Computed values

ScPuO4 (space group R-3m) by r²SCAN => flatness of the equilibrium shape 1, formation energy of a 5 nm particle -3.293 eV per atom
IrV₃O₉ (space group No. 15) by HSE06 => theoretical band gap 1.66 eV
CaDy₂Te₄ (space group No. 10) by r²SCAN => formation energy -1.74 eV per atom
ScAlB3 (space group R-3m) by r²SCAN => shear modulus 127 GPa, Young's modulus 307 GPa
Ag₂₄RuSb₇O₃₂ (space group No. 1) by r²SCAN => density 7.59 g/cm³, energy above competing phases 5 meV/atom, cohesive energy 3.62 eV/atom
NdHBr₂ (space group No. 194) by r2SCAN+rVV10 => barrier to sliding 1.17 meV/Å², barrier to sliding, at the harder gap if there are two 1.17 meV/Å²
Mn₂Ga₅ (space group No. 127) by r²SCAN => density 7.32 g/cm³, energy above competing phases 18 meV/atom, cohesive energy 3.10 eV/atom, states at Fermi level 0.35 per eV per atom
Hg₂Cd₃SeS₄ (space group No. 119) by r2SCAN+rVV10 => magnetic moment 0.00 μB per atom
Y₃Si₃O₁₀F (space group No. 14) by r²SCAN => theoretical band gap 5.94 eV
Ti4TaAl3 (space group I4/mcm), (411) surface by r²SCAN => surface energy 2.04 J/m²
GaAlSb2 (space group P-4m2), neutral Al vacancy by r2SCAN+rVV10 => change of the net moment by a vacancy 0.00 μB
Co2CuSi4 (space group R-3m), no spin by r²SCAN => formation energy -0.14 eV per atom